Simulation summary

Q: What does DFT (LDA) give for tetragonal PbGeP2 (I-42d, no. 122)?
A: The calculated VBM–CBM gap is 0.00 eV.

Q: What does DFT-PBE give for orthorhombic Ti2NbHfSi4 (Pmmm, no. 47)?
A: The atomic volume is 15.8 A^3/atom.

Q: What does DFT-PBEsol give for cubic tricesium hexafluoroaluminate (uniaxial strain ∥ [110]: -1%)?
A: The volumetric mass density is 4.579 g/cm^3, the average distance from each atom to its closest neighbor is 2.208 Å, the d_min(Cs–first shell) is 2.781 Å, the longest center-to-vertex distance in the Cs coordination polyhedron is 3.331 Å and the mean transverse strain ε_trans is 0.458 %.

Q: What does optB88-vdW give for trigonal Cd4S3Se (P3m1, no. 156)?
A: The electron effective mass is 0.09 mₑ.

Q: What does DFT-PBE give for tetragonal Al2YLaO6 (P4/mmm, no. 123)?
A: The atomic volume is 10.7 A^3/atom.

Q: What does SevenNet-l3i5 (machine-learned potential) give for fluorite-type germania?
A: The ΔE relative to P3221 is 613.2 meV atom⁻¹.

Task: estimate the DFT-PBEsol result for trigonal SnGe7 (P3m1, no. 156) ((0001) biaxial strain, ε = +1.5%) (remark: doubtful).
Answer: strain energy per atom 4.374 meV atom⁻¹

Q: What does DFT-PBE give for Pb2GaVO6 (P4/mmm) (at 4 GPa)?
A: The unit cell dimension a is 3.881 Å, the c-axis lattice parameter is 7.826 Å, the volumetric mass density is 8.891 g/cm^3, the average distance from each atom to its closest neighbor is 2.054 Å, the d_min(Pb–first shell) is 2.664 Å and the longest center-to-vertex distance in the Pb coordination polyhedron is 2.850 Å.